DFT results

Task: estimate the r2SCAN meta-GGA result for the TaSr₂N₃(010) surface (C2/c, no. 15) (remark: on (010), with the saddle 0.06 eV below the gas).
Answer: dissociative adsorption barrier of gas-phase H₂ (r2SCAN) 0 eV

Task: estimate the r2SCAN meta-GGA result for the (01-1) surface of RhV4S8 (P-1) (remark: on (01−1), next to S and V).
Answer: dissociative adsorption barrier of gas-phase H₂ (r2SCAN) 1.03 eV, dissociation barrier of adsorbed H₂ (r2SCAN) 1.16 eV, ETS for H₂ dissociation in r2SCAN 1.03 eV and r2SCAN energy of H₂ fragments coadsorbed on neighboring sites 0.86 eV

Task: estimate the r2SCAN meta-GGA result for the MgLi₄O₃(321) surface (Ibca, no. 73) (remark: on (321), nearest to Li and O).
Answer: dissociative adsorption barrier of gas-phase H₂ (r2SCAN) 0.27 eV, dissociation barrier of adsorbed H₂ (r2SCAN) 0.34 eV and ETS for H₂ dissociation in r2SCAN 0.27 eV

Q: What does r2SCAN meta-GGA give for the Ga₂Hf₂N(101̄0) surface (P6₃/mmc, no. 194) (remark: on (10−10), with the saddle 0.06 eV below the gas)?
A: The dissociative adsorption barrier of gas-phase H₂ (r2SCAN) is 0 eV.

Task: estimate the r2SCAN meta-GGA result for the (112) surface of PdTiCl6 (I4122) (remark: on (112), nearest to Pd).
Answer: dissociative adsorption barrier of gas-phase H₂ (r2SCAN) 0.3 eV

Q: What does r2SCAN meta-GGA give for the half-Heusler NiMgSb(110) surface (remark: on (110), nearest to Ni)?
A: The dissociative adsorption barrier of gas-phase H₂ (r2SCAN) is 0.04 eV and the r2SCAN energy of H₂ fragments coadsorbed on neighboring sites is -0.54 eV.

Task: estimate the r2SCAN meta-GGA result for the Hg₂Ir₃Sc₄(010) surface (Cmmm, no. 65) (remark: on (010), nearest to Hg).
Answer: dissociative adsorption barrier of gas-phase H₂ (r2SCAN) 1.41 eV, r2SCAN energy of H₂ fragments coadsorbed on neighboring sites 0.89 eV and ETS for H₂ dissociation in r2SCAN 1.41 eV

Task: estimate the r2SCAN meta-GGA result for the Th₅Mn₂Ni₂N₉(001) surface (Immm, no. 71) (remark: on (001), next to N and Th).
Answer: dissociative adsorption barrier of gas-phase H₂ (r2SCAN) 0.14 eV, dissociation barrier of adsorbed H₂ (r2SCAN) 0.21 eV, ETS for H₂ dissociation in r2SCAN 0.14 eV and r2SCAN energy of H₂ fragments coadsorbed on neighboring sites -0.33 eV

Task: estimate the r2SCAN meta-GGA result for the Ti₄RhSe₈(0001) surface (P3̄m1, no. 164) (remark: on (0001), next to Rh).
Answer: dissociative adsorption barrier of gas-phase H₂ (r2SCAN) 0.01 eV, dissociation barrier of adsorbed H₂ (r2SCAN) 0.35 eV, ETS for H₂ dissociation in r2SCAN 0.01 eV and r2SCAN energy of H₂ fragments coadsorbed on neighboring sites -0.14 eV

Task: estimate the r2SCAN meta-GGA result for the LiC₅(001) surface (Cmmm, no. 65) (remark: on (001), next to C and Li).
Answer: dissociative adsorption barrier of gas-phase H₂ (r2SCAN) 0.46 eV, ETS for H₂ dissociation in r2SCAN 0.46 eV and r2SCAN energy of H₂ fragments coadsorbed on neighboring sites -0.85 eV

Q: What does r2SCAN meta-GGA give for the Pt₂Mg₂SbTe(112) surface (P4̄m2, no. 115) (remark: on (112), nearest to Pt)?
A: The dissociative adsorption barrier of gas-phase H₂ (r2SCAN) is 0.14 eV and the ETS for H₂ dissociation in r2SCAN is 0.14 eV.

Task: estimate the r2SCAN meta-GGA result for the RhSrGe₃(131) surface (Cmmm, no. 65) (remark: on (131), with the saddle 0.46 eV below the gas).
Answer: dissociative adsorption barrier of gas-phase H₂ (r2SCAN) 0 eV

Task: estimate the r2SCAN meta-GGA result for the NiCaGe₂(131) surface (Cmcm, no. 63) (remark: on (131), with the saddle 0.21 eV below the gas).
Answer: dissociative adsorption barrier of gas-phase H₂ (r2SCAN) 0 eV

Q: What does the study of a molecule's splitting in DFT (r²SCAN, on a path from the gas that only a learned potential relaxed) give for the ullmannite-type IrBiSe(100) surface (remark: on (100))?
A: The dissociative adsorption barrier of gas-phase H₂ (r2SCAN) is 0 eV.

Q: What does r2SCAN meta-GGA give for the (110) surface of NiP (Cmcm) (remark: on (110), next to Ni)?
A: The dissociative adsorption barrier of gas-phase H₂ (r2SCAN) is 0.67 eV and the ETS for H₂ dissociation in r2SCAN is 0.67 eV.

Task: estimate the r2SCAN meta-GGA result for the MoV₃CrScO₉(0001) surface (P3̄, no. 147) (remark: on (0001), next to O and V).
Answer: dissociative adsorption barrier of gas-phase H₂ (r2SCAN) 0.74 eV, ETS for H₂ dissociation in r2SCAN 0.74 eV and r2SCAN energy of H₂ fragments coadsorbed on neighboring sites 0.19 eV